Computed values

formula & space group & theory & remark & result \\
\hline
LuScO3 & R-3 & hybrid DFT (HSE06) & - & wavenumber of the most intense infrared band (HSE06) 310 cm^-1; HSE06 I$_{IR}$ of the most intense line 1879 km/mol per formula unit; summed intensity of all IR-active modes per unit volume with the HSE06 hybrid functional 74.58 km/mol per Å³; fraction of the total IR intensity in the strongest line (HSE06) 40 %; ω$_{max}$(Γ) in HSE06 without LO-TO splitting 635 cm^-1 \\
SmCuO2 & R-3m & hybrid DFT (HSE06) & - & wavenumber of the most intense infrared band (HSE06) 301 cm^-1; HSE06 I$_{IR}$ of the most intense line 1286 km/mol per formula unit; summed intensity of all IR-active modes per unit volume with the HSE06 hybrid functional 31.89 km/mol per Å³; fraction of the total IR intensity in the strongest line (HSE06) 61 %; ω$_{max}$(Γ) in HSE06 without LO-TO splitting 664 cm^-1 \\
trigonal InAl$_{2}$BiSb$_{2}$ & P3m1, trigonal & hybrid DFT (HSE06) & - & wavenumber of the most intense infrared band (HSE06) 297 cm^-1; HSE06 I$_{IR}$ of the most intense line 603 km/mol per formula unit; summed intensity of all IR-active modes per unit volume with the HSE06 hybrid functional 6.11 km/mol per Å³; fraction of the total IR intensity in the strongest line (HSE06) 51 %; ω$_{max}$(Γ) in HSE06 without LO-TO splitting 315 cm^-1 \\
trigonal K$_{3}$Fe$_{2}$ScSe$_{6}$O$_{18}$ & No. 162 & hybrid DFT (HSE06) & - & wavenumber of the most intense infrared band (HSE06) 704 cm^-1; HSE06 I$_{IR}$ of the most intense line 8750 km/mol per formula unit; summed intensity of all IR-active modes per unit volume with the HSE06 hybrid functional 36.81 km/mol per Å³; fraction of the total IR intensity in the strongest line (HSE06) 43 %; ω$_{max}$(Γ) in HSE06 without LO-TO splitting 861 cm^-1 \\
Rb2TiO3 & Cmce & hybrid DFT (HSE06) & with a line 81% as strong at 728 cm⁻¹ & wavenumber of the most intense infrared band (HSE06) 660 cm^-1 \\
AgCuHgZnBr6 & C2 & hybrid DFT (HSE06) & relaxed again to a volume 12% larger than its try's & wavenumber of the most intense infrared band (HSE06) 200 cm^-1; ω$_{max}$(Γ) in HSE06 without LO-TO splitting 208 cm^-1 \\
monoclinic GeSi$_{2}$N$_{4}$ & No. 11 & hybrid DFT (HSE06) & with a line 82% as strong at 846 cm⁻¹ & wavenumber of the most intense infrared band (HSE06) 876 cm^-1 \\